HgAlSCl [P3m1], (11-20)-oriented surface, 5.4 Å thick layer by r2SCAN+D3(BJ)-ATM => ionization potential (IP) 6.7 eV
ordered InGa0.5Al0.5S3 [C2/c], (010)-oriented surface, 7.8 Å thick layer by HSE03 (remark: doubtful: it includes the strain energy of another functional's geometry) => surface formation energy 0.2 J m-2
In3Se4 [R-3m], Ti-on-In substitution (TiIn) (3-fold site), on 1 of 12 sublattice sites by r2SCAN+rVV10 (remark: doubtful) => substitution energy -1.1 eV
MgMoF6 [C2/m] by rVV10 => formation energy per atom -3.0 eV/atom
Al2Ga3N3As2 [C2] by DFT-r2SCAN (remark: doubtful) => harmonic average of the effective mass of holes over crystal directions 1.845 mₑ
ordered Mg0.2Cd0.8S [I-4m2] by DD-RSH-CAM => calculated maximum bandgap in the neighbourhood of the Fermi energy 3.109 eV, calculated E_LUMO − E_HOMO 3.109 eV
Ga6Se5S [Cm], free-standing 2D crystal, 1-layer slab by DFT (LDA) (remark: doubtful) => ionization potential (IP) 6.1 eV
ordered YSc1.5In0.5N3 [Pmmm], Cd-on-In substitution (CdIn), on 1 of 4 sublattice sites by DFT-r2SCAN => calculated maximum bandgap in the neighbourhood of the Fermi energy 0.860 eV, calculated E_LUMO − E_HOMO 0.000 eV